* Sr3MoN4 [Pmn21]: r2SCAN electron effective mass m* 1.50 mₑ